Calculated properties

Task: estimate the r2SCAN+SOC result for a neutral vacant Ga site in GaNZr2 [P63/mmc, No. 194] (relative to the pure elements, supercell of 32 atoms) (remark: doubtful).
Answer: formation enthalpy 2.7 eV

Task: estimate the DFT-HSE06 result for Cl4Hg2K2O3S [P21/m, No. 11].
Answer: calculated maximum gap around the Fermi energy 3.623 eV and calculated highest occupied to lowest unoccupied eigenvalue gap 3.623 eV

Q: What does r2SCAN+SOC give for the (001) surface of Ti2TaW2Mo4 [C2/m] (13.4 Å film) (remark: doubtful: it includes the strain energy of another functional's geometry)?
A: The surface energy is 2.7 J/m2.

Task: estimate the DFT-HSE06 result for LiAg3Cl4 [I-42m].
Answer: cell parameter a 5.902 Å, unit-cell edge length c 11.77 Å, ρ 3.826 g/cm^3, avg. NN distance r_NN 2.470 Å and Ag–neighbour distance averaged over the 4 closest atoms 2.615 Å

Task: estimate the TPSS result for the (11-20) surface of Al2BP2As [P3m1] (7.4 Å film).
Answer: valence band maximum below the vacuum level 5.4 eV

Q: What does OFR2 give for a substitutional vanadium impurity at the Nb site in Cl6NbRb2 [Fm-3m, No. 225] (1 of 4 replaced) (remark: doubtful: it includes the strain energy of another functional's geometry)?
A: The substitution energy is -0.5 eV.

Q: What does DFT-HSE06 give for a substitutional In impurity at the Mg site in spinel Mg2O4V (1 of 8 replaced)?
A: The spin polarization near E_F is 100 % and the net spin magnetization integrated over the cell is 5 Bohr magnetons.

Q: What does DFT-HSE06 give for a neutral Al-on-Ir antisite defect in Al3Ir2Rh [P4/mmm, No. 123] (supercell of 24 atoms)?
A: The density of states N(E) averaged over approximately E_F ± 0.4 eV is 0.219 states/eV per atom.

Q: What does TM give for a neutral vacant Hf site in GeHf2Mn3 [R-3m, No. 166] (supercell of 24 atoms) (remark: doubtful: the cells may be in different spin or electronic states, so their differences needn't come from the stated change)?
A: The spin polarization near E_F is 17.22 %, the net spin magnetization integrated over the cell is 6.38 Bohr magnetons and the maximum spin magnetic moment on a single atom is 1.045 Bohr magnetons.

Task: estimate the HISS result for BiGaO3(11-20) [R-3, No. 148] (slab thickness = 7.8 Å).
Answer: valence band maximum below the vacuum level 7.5 eV

Task: estimate the MACE-MPA-0 (machine-learned potential) result for WVO4 [Pbcn] (remark: not the ground state).
Answer: lowest ω_opt(Γ) (< 0 if imaginary) -194.5 1/cm

Q: What does DFT-PBEsol give for the (110) surface of Mn3Ni2 [P4/mmm] (7.8 Å film) (remark: doubtful)?
A: The magnetic moment per atom is 1.8 Bohr magnetons per atom.

Task: estimate the DFT-r2SCAN result for a film with its surfaces parallel to the (10-10) planes of Bi2InPd6 (thickness: approx. 13 Å, indexing: ordered cell, substitution: Ag for outermost Pd).
Answer: density of states N(E) averaged over approximately E_F ± 0.2 eV 0.437 states/eV per atom

Q: What does DFT-PBEsol give for ScZn2(11-20) [P6/mmm, No. 191] (slab thickness = 10.7 Å)?
A: The surface energy is 1.7 J/m2.

Q: What does SCAN give for a neutral interstitial Li atom in C5GeSi4 [C2, No. 5] (relative to the pure elements, supercell of 40 atoms) (remark: doubtful: it includes the strain energy of another functional's geometry)?
A: The formation enthalpy is 2.3 eV.

Q: What does SevenNet-l3i5 (machine-learned potential) give for Sc2Zn2Zr3 [R3m, No. 160]?
A: The arithmetic mean of the Voigt and Reuss shear moduli is 16.00 GPa, the Hill-averaged Young's modulus is 44.41 GPa, the elastic constant C11 is 84.60 GPa, the elastic constant C12 is 47.57 GPa, the elastic constant C13 is 50.24 GPa and the elastic constant C33 is 148.8 GPa.